Computed values

Mn2InSbO6 (R3) was studied in r2SCAN+U, where its crystallographic density D_x equals 6.16 g/cm³.
Within DFT (r2SCAN), α-La2S3 is found to have a crystallographic density D_x of 4.91 g/cm³, a decomposition energy (negative if stable) of -63 meV per atom and a cohesive energy of the solid of 5.86 eV atom⁻¹. Experiment gives it a density of 4.9 g/cm³ (α, pycnometry). Experiment gives La2S3 (phase not stated) a cohesive energy of 683.6 kcal/mol.
Within r2SCAN+rVV10, SrPdSb (#62) is found to have a crystallographic density D_x of 7.14 g/cm³, a decomposition energy (negative if stable) of 10 meV per atom, a cohesive energy of the solid of 4.05 eV atom⁻¹ and a density of states at the Fermi level of 0.51 per eV per atom.
Na4CaO3 (#2) was studied in DFT (r2SCAN), where its crystallographic density D_x equals 2.42 g/cm³, its decomposition energy (negative if stable) equals 80 meV per atom and its cohesive energy of the solid equals 3.61 eV atom⁻¹.
LaScOSe2 (#11) was studied in r2SCAN+rVV10, where its crystallographic density D_x equals 5.28 g/cm³, its decomposition energy (negative if stable) equals 16 meV per atom and its cohesive energy of the solid equals 6.15 eV atom⁻¹.
RbOH·2H2O (#105) was studied in r2SCAN+rVV10, where its crystallographic density D_x equals 2.77 g/cm³, its decomposition energy (negative if stable) equals 50 meV per atom and its cohesive energy of the solid equals 3.55 eV atom⁻¹.
Gd3Zr2B10 (#191) was studied in DFT (PBE), where its crystallographic density D_x equals 7.35 g/cm³, its cohesive energy of the solid equals 6.43 eV atom⁻¹ and its density of states at the Fermi level equals 0.27 per eV per atom.
Within DFT (r2SCAN), ThOs2B2 (Fddd) (no spin) is found to have a crystallographic density D_x of 13.89 g/cm³, a cohesive energy of the solid of 7.49 eV atom⁻¹ and a density of states at the Fermi level of 0.27 per eV per atom.